Compound & Space group & System & Method & Result \\
\hline
monoclinic Cs$_{4}$SiGeS$_{6}$ & Cm, #8 & at p = 2 GPa & AM05 & calculated smallest direct gap 2.677 eV \\
trigonal LaAuCdSb$_{2}$ & P3m1, #156 & - & DFT-r2SCAN & calculated smallest direct gap 0.223 eV \\
Ge2SnN4 & R3m & - & DFT-HSE06 & calculated smallest direct gap 2.339 eV \\
orthorhombic MgHg$_{3}$S$_{2}$Te$_{2}$ & Amm2, #38 & - & DFT-HSE06 & calculated smallest direct gap 0.532 eV \\
monoclinic ScBiO$_{3}$ & Cc, #9 & +1.5% equibiaxial strain in (100) & mBEEF & calculated smallest direct gap 3.266 eV \\
tetragonal CaSO$_{4}$ & I4$_{1}$/amd, #141 & - & HSEsol & calculated smallest direct gap 7.943 eV \\
rhombohedral SiGe$_{3}$ & R3m, #160 & ε$_{biax}$ = +3% in the (0001) plane, all other strains zero & r2SCAN50 & calculated smallest direct gap 2.499 eV; energy relative to the unstrained cell 27.32 meV/atom; mean in-plane stress, positive in tension 6.374 GPa \\
tetragonal K$_{2}$Ca$_{2}$BiAs & P4mm, #99 & +1.5% equibiaxial strain in (001) & DFT-HSE06 & calculated smallest direct gap 1.655 eV \\
tetragonal In$_{3}$Ga$_{2}$Al$_{2}$P$_{7}$ & I$\bar{4}$m2, #119 & - & DFT-HSE06 & calculated smallest direct gap 2.104 eV \\
trigonal FrK$_{2}$F$_{3}$ & P$\bar{3}$m1, #164 & +1.2% [0001] uniaxial strain & PBEsol+SOC & calculated smallest direct gap 5.074 eV \\
cubic Ca$_{4}$Po$_{3}$Te & Pm$\bar{3}$m, #221 & +2.4% equibiaxial strain in (001) & DFT-HSE06 & calculated smallest direct gap 2.253 eV \\
triclinic RbICl & P1, #1 & at the lattice parameters of KICl & HISS & calculated smallest direct gap 3.444 eV \\